Calculated properties

Compound; Space group; Theory; GaAlO3–GaScO3 mixing energy (R3c endmembers as reference) [meV per atom]
Ga2ScAlO6; R3; HSE; 16.08